First-principles data

Mg-Zr-Fe compound MgZr3Fe8 (No. 115) by r2SCAN => magnetic moment per atom 1.2 μB per atom
Na3SbSe3 (No. 198) by r2SCAN => magnetic moment per atom 0.0 μB per atom
lithium thorium bromide (Li2ThBr6) (No. 162) by r²SCAN+rVV10 => magnetic moment per atom 0.0 μB per atom
magnesium indium oxide (Mg3In2O6) (No. 12) by HSE06 => magnetic moment per atom 0.0 μB per atom
Ca-Ir-Sn compound CaIrSn2 (No. 63) by r2SCAN => magnetic moment per atom 0.0 μB per atom
hafnium titanium tantalum antimonide (HfTi2Ta2Sb) (No. 123) by r2SCAN => magnetic moment per atom 0.0 μB per atom
sodium copper telluride (NaCuTe) (No. 129) by r2SCAN => magnetic moment per atom 0.0 μB per atom
CuBr2Cl5 (No. 11) by r²SCAN+rVV10 => magnetic moment per atom 0.0 μB per atom
lithium strontium arsenide (LiSrAs) (No. 187) by r2SCAN => magnetic moment per atom 0.0 μB per atom
potassium tin iodide (KSn2I5) (No. 140) by r²SCAN+rVV10 => magnetic moment per atom 0.0 μB per atom
beryllium aluminum fluoride (Be2AlF7) (No. 176) by r²SCAN+rVV10 => magnetic moment per atom 0.0 μB per atom
BiAsTeS2 (No. 160) by r²SCAN+rVV10 => magnetic moment per atom 0.0 μB per atom